Computed values

interstitial Si near the interface of SiO2 on Si3N4, 6.6 Å into the amorphous Si3N4 from interface 2, bonded to 4 N at charge +4, bonded to 1 H + 2 N + 1 Si at charge -2 by r2SCAN (remark: one site in one model; includes a wider rearrangement of the stack; its rebonding leaves an atom further out short of a bond; the defect moves or rebonds away from this site; not converged with the cell's size; the same calculation in HSE06 missed its lab check) => effective correlation energy U (charge +3) -0.60 eV
an O vacancy near the interface of amorphous SiO2 on β-Ga2O3(-201), 1.7 Å into the β-Ga2O3 from interface 2, at a site bonded to 3 Ga by r2SCAN (remark: one site in one model; a nearby site is lower; a lower state of another sort isn't counted; includes a wider rearrangement of the stack; not converged with the cell's size; the same calculation in HSE06 missed its lab check) => effective correlation energy U (charge +1) -0.08 eV
interstitial H defect in the near-interface region of a SiO2/4H-SiC(1-100) stack, z = 1.8 Å into a-SiO2 (z = 0 at interface 2), nearest bonded atoms 1 O at q = +1 and 1 C at q = -1 by TASK (remark: one site in one model; the H stays a proton, with its electrons on the stack's own atoms; not converged with the cell's size; its depth differs with its charge; the same calculation in HSE06 missed its lab check) => effective correlation energy U (charge 0) 0.33 eV
molecular O2 trapped interstitially in an amorphous In/Ga/Zn oxide, In:Ga:Zn = 2:1:2, mean of void-adjacent sites by r2SCAN (remark: a learned potential made the glass; not checked against measurements, and a related check on crystals missed) => effective correlation energy U 0.15 eV
aluminum vacancy near the Al2O3/Al0.25Ga0.75N(0001) interface, in Al0.25Ga0.75N, 4.1 Å from interface 2 (Al0.25Ga0.75N (000-1), N face, against Al2O3), 4 N neighbours by HISS (remark: one site in one model; the same calculation in HSE06 missed its lab check) => effective correlation energy U (charge -1) 0.54 eV, effective correlation energy U (charge -2) 0.43 eV
regular Ge-Ge bond near the nitrogen-incorporated GeO2/Ge(001) interface, 1.1 Å into the Ge from interface 2, at a site bonded to 3 Ge + 1 N by HISS (remark: one site in one model; its rebonding leaves an atom further out short of a bond; the same calculation in HSE06 missed its lab check) => effective correlation energy U (charge +1) -1.46 eV
near-interface V_Ga for SiO2 on polar-face GaN, 5.9 Å into the GaN from interface 1 (Ga-face (0001) GaN against SiO2), site bonded to 4 N by r2SCAN (remark: one site in one model; the defect moves or rebonds away from this site; not converged with the cell's size; an unsure charge correction; the same calculation in HSE06 missed its lab check) => effective correlation energy U (charge +3) 0.59 eV
vacancy on a Si site near the interface of pseudomorphic Ge on (001) Si, 7.5 Å into the Si from interface 1, Si coordination 4 by r2SCAN (remark: one site in one model; the same calculation in HSE06 missed its lab check) => effective correlation energy U (charge -1) 0.10 eV